Calculated properties

| crystal | symmetry | system | theory | remark | result |
|---|---|---|---|---|---|
| Cu$_{2}$InSe$_{2}$S | Cc | - | PET-OMat-S (machine-learned potential) | - | incompressibility 61 GPa |
| Ba$_{2}$SrO$_{3}$ | Fddd | S on the O site (site 1 of 2), 1 in 12 | DFT-r2SCAN | - | a-axis lattice constant 7.793 angstrom; cell length b 10.75 angstrom; length of lattice vector c 24.05 angstrom; mean dopant-site bond length (CN = 6) 3.084 angstrom; volume change per atom 5.543 % |
| Zr$_{2}$Ni$_{2}$Sn | P4$_{2}$/mnm | (100)-oriented surface, 14.0 Å film | HSEsol | doubtful: it includes the strain energy of another functional's geometry | E$_{surf}$ 2.2 J m⁻² |
| Ag$_{4}$Zn$_{2}$TiGeSe$_{8}$ | C2 | - | DFT-r2SCAN | - | hole eff. mass (directional harmonic avg.) 1.008 mₑ; energy of mixing ΔE$_{mix}$ (reference states: Ag$_{2}$ZnGeSe$_{4}$ and Ag$_{2}$ZnTiSe$_{4}$, both in space group I$\bar{4}$) -1.183 meV/atom |